Ca3Ga3SbSi2O14 (P321); DFT (r2SCAN); Ga 4s orbital occupancy per atom 0.5; occupied Ga 4s band centre relative to the VBM -5.53 eV; Ga 4p orbital occupancy per atom 0.8; occupied Ga 4p band centre relative to the VBM -3.33 eV; Sb 5s orbital occupancy per atom 0.7; occupied Sb 5s band centre relative to the VBM -7.36 eV
monoclinic Li$_{3}$ScPu$_{2}$Te$_{6}$ (C2/m); r²SCAN+rVV10; spacing between the uppermost valence band and the next one of like spin 0.22 eV
tetragonal Tl$_{3}$PdF$_{6}$ (I4/m); hybrid DFT (HSE06); calculated smallest valence-to-conduction band separation at the same k-point 2.07 eV
hexagonal La$_{3}$AgGa$_{3}$Ge$_{2}$ (P$\bar{6}$2m); DFT (r2SCAN); 4p-projected local density of states at the Fermi level per eV per germanium atom 0.35
monoclinic Sr$_{6}$Te$_{3}$Se$_{2}$S (C2/m); r²SCAN+rVV10; elastic stiffness constant C$_{44}$ 41.4 GPa; elastic stiffness constant C$_{55}$ 23.2 GPa; elastic stiffness constant C$_{66}$ 21.6 GPa; elastic stiffness constant C$_{15}$ 9.4 GPa; elastic stiffness constant C$_{25}$ -5.1 GPa; elastic stiffness constant C$_{35}$ -4.4 GPa
tetragonal C$_{12}$H$_{36}$Cl$_{2}$MoP$_{4}$ (I$\bar{4}$2m); r²SCAN+rVV10; molybdenum electric field gradient (V$_{zz}$) 20.1 ×10²¹ V/m²; electric field gradient asymmetry η at the molybdenum nucleus 0.00; Mo quadrupolar coupling magnitude 10.7 MHz; position of the highest-frequency peak in the molybdenum NQR spectrum 3.20 MHz; phosphorus electric field gradient (V$_{zz}$) -9.51 ×10²¹ V/m²; electric field gradient asymmetry η at the phosphorus nucleus 0.01
monoclinic MgCd$_{2}$UO$_{6}$ (P2$_{1}$/c); DFT (r2SCAN); energy above hull (E$_{hull}$) 11 meV atom⁻¹; cohesive energy 5.07 eV per atom; density 7.77 g cm⁻³; heat of formation with spin-orbit effects included -2.455 eV per atom
orthorhombic Tm$_{3}$Cu$_{4}$Si$_{4}$ (Immm); DFT (r2SCAN); Drude plasma energy ħΩ_p 3.27 eV; rms band velocity at the Fermi level 5.79 ×10⁵ m/s; ρλ 28.9 ×10⁻¹⁶ Ω m²; smallest intraband plasma frequency 2.51 eV; ω$_{p}$,max 4.07 eV; best-axis ρλ 20.7 ×10⁻¹⁶ Ω m²
tetragonal Ca$_{8}$P$_{5}$Cl (I$\bar{4}$); DFT (r2SCAN); density-of-states mass of conduction electrons 2.5 mₑ; electron effective density of states (Nc) at 300 K 9.7e+19 cm⁻³; energy difference between the first and second conduction bands 0.05 eV; effective mass of holes 0.78 mₑ; m$_{dh}$* 1.3 mₑ; valence band effective density of states N$_{v}$ at 300 K 3.6e+19 cm⁻³
Sr2B2O5 (P21/c); DFT (r2SCAN); effective mass of electrons at an angle of 41° to the normal of the (100) plane 0.44 mₑ; electron effective mass in a direction tilted 41 degrees from the c axis 0.52 mₑ; b-axis electron effective mass 0.59 mₑ
monoclinic Na$_{5}$TaO$_{5}$ (C2/c); DFT (r2SCAN); effective mass of electrons 0.54 mₑ
MgV4Ir5 (P4/mmm); DFT (r2SCAN); elastic stiffness constant C$_{11}$ 477 GPa; elastic stiffness constant C$_{12}$ 77.1 GPa; elastic stiffness constant C$_{13}$ 165 GPa; elastic stiffness constant C$_{33}$ 333 GPa; elastic stiffness constant C$_{44}$ 136 GPa; elastic stiffness constant C$_{66}$ 79.7 GPa
rhombohedral Tl$_{3}$AsS$_{3}$ (R3m); r²SCAN+rVV10; density-of-states mass of conduction electrons 0.40 mₑ; electron effective density of states (Nc) at 300 K 6.4e+18 cm⁻³; energy difference between the first and second conduction bands 0.93 eV; effective mass of holes 0.71 mₑ; m$_{dh}$* 1.4 mₑ; valence band effective density of states N$_{v}$ at 300 K 4.1e+19 cm⁻³
AuCu3-type YbSn$_{3}$; DFT (r2SCAN); interband contribution to ε$_{2}$ at 3 eV 9.2; interband contribution to ε$_{2}$ at 5 eV 6.3
C14H12N2O4Pb (P-1); r²SCAN+rVV10; B/G 2.24; longitudinal acoustic velocity 3.29 km s⁻¹; shear wave velocity 1.74 km s⁻¹; average sound speed v$_{avg}$ 1.94 km s⁻¹; Debye temperature (Θ$_{D}$) 271 K; amorphous limit of the lattice thermal conductivity 0.82 W/mK
monoclinic Fe$_{3}$NiAs$_{4}$ (Pm); DFT (r2SCAN); As 4p orbital occupancy per atom 3.7; occupied As 4p band centre relative to E$_{F}$ -4.61 eV
tetragonal TiCoGa$_{5}$ (P4/mmm); DFT (r2SCAN); DOS at the Fermi level 0.35 per eV per atom
hexagonal Ni$_{5}$Zn (P$\bar{6}$2m); DFT (r2SCAN); energy width ΔE of the hyperbolic window 0.00 eV; average interband contribution to Im(ε) in the 800–2500 nm range 42
monoclinic Rb$_{2}$Y$_{2}$PtO$_{6}$ (C2/m); DFT (r2SCAN); hole effective mass along a direction 6° from [10$\bar{1}$] 4.3 mₑ; m$_{h}$* (∥ b) 7.4 mₑ; hole effective mass along a direction 4° from [101] 12 mₑ
trigonal HgInNpI$_{6}$ (P312); r²SCAN+U; energy above hull (E$_{hull}$) 62 meV atom⁻¹; density 4.62 g cm⁻³
tetragonal SmCuP$_{2}$ (I4/mmm); DFT (r2SCAN); elastic stiffness constant C$_{11}$ 210 GPa; elastic stiffness constant C$_{12}$ 49.7 GPa; elastic stiffness constant C$_{13}$ 70.1 GPa; elastic stiffness constant C$_{33}$ 182 GPa; elastic stiffness constant C$_{44}$ 74.2 GPa; elastic stiffness constant C$_{66}$ 62.5 GPa
cubic Hf$_{2}$MoCu (Fm$\bar{3}$m); DFT (r2SCAN); 5d-projected local density of states at the Fermi level per eV per hafnium atom 0.67; 4d-projected local density of states at the Fermi level per eV per molybdenum atom 0.55; 3d-projected local density of states at the Fermi level per eV per copper atom 0.16
triclinic CaLaMnSnO$_{6}$ (P1); r²SCAN+U; G-modulus 74.2 GPa; E-modulus 192 GPa; Poisson ratio 0.29; density 5.97 g cm⁻³; bulk modulus (K) 154 GPa; A^U 0.24
monoclinic Zr$_{2}$Ni$_{6}$Si (C2/m); DFT (r2SCAN); interband contribution to ε$_{2}$ at 3 eV 16; interband contribution to ε$_{2}$ at 5 eV 8.7
tetragonal Ba$_{2}$Zn$_{4}$GaSi$_{3}$ (P$\bar{4}$m2); DFT (r2SCAN); Ga 4p orbital occupancy per atom 2.7; occupied Ga 4p band centre relative to E$_{F}$ -2.80 eV; Si 3p orbital occupancy per atom 3.9; occupied Si 3p band centre relative to E$_{F}$ -2.43 eV
monoclinic K$_{2}$SiO$_{2}$(NH$_{2}$)$_{2}$ (P2$_{1}$/c); DFT (r2SCAN); mean net atomic charge of K from Bader analysis 0.85 e; mean net atomic charge of Si from Bader analysis 3.24 e; mean net atomic charge of O from Bader analysis -1.63 e; mean net atomic charge of N from Bader analysis -1.61 e; mean net atomic charge of H from Bader analysis 0.38 e
NpMgPd6 (P4/mmm, #123); DFT (r2SCAN); Drude plasma energy ħΩ_p 3.56 eV; rms band velocity at the Fermi level 4.06 ×10⁵ m/s; ρλ 18.0 ×10⁻¹⁶ Ω m²; smallest intraband plasma frequency 3.02 eV; ω$_{p}$,max 3.80 eV; best-axis ρλ 16.0 ×10⁻¹⁶ Ω m²
full-Heusler Ni2HfSn (Fm-3m); DFT (r2SCAN); position of the reflectivity dip 630 nm; reflectance at the dip minimum 42 %
tetragonal LiCoRhF$_{6}$ (P4$_{2}$nm); hybrid DFT (HSE06); calculated smallest valence-to-conduction band separation at the same k-point 3.99 eV
trigonal Ca$_{4}$V$_{2}$O$_{9}$ (P$\bar{3}$c1); DFT (r2SCAN); ab-plane effective electron mass 40 mₑ; m$_{e}$* along c 5.4 mₑ
ZrTiV4 (I-4m2); DFT (r2SCAN); 4d-projected local density of states at the Fermi level per eV per zirconium atom 1.08; 3d-projected local density of states at the Fermi level per eV per titanium atom 1.92; 3d-projected local density of states at the Fermi level per eV per vanadium atom 1.34
tetragonal RbKCdF$_{4}$ (I4mm); DFT (r2SCAN); rubidium electric field gradient (V$_{zz}$) -3.78 ×10²¹ V/m²; electric field gradient asymmetry η at the rubidium nucleus 0.00; Rb quadrupolar coupling magnitude 12.2 MHz; position of the highest-frequency peak in the rubidium NQR spectrum 6.11 MHz; potassium electric field gradient (V$_{zz}$) -1.31 ×10²¹ V/m²; electric field gradient asymmetry η at the potassium nucleus 0.00